Calculated properties

* 2H-aluminum nitride, Pd at the Al position, charge -1, spin 1, about Cs symmetry, nucleus: N with 3 Al at 1.81 to 1.85 Å and 1 Pd at 2.14 Å, 2.14 Å from the atom with the most spin, mean of 2 alike: r2SCAN on HSE06 geometries CQ(¹⁴N) 1.11 MHz, net unpaired spin inside the atomic Voronoi polyhedron 0.127 electrons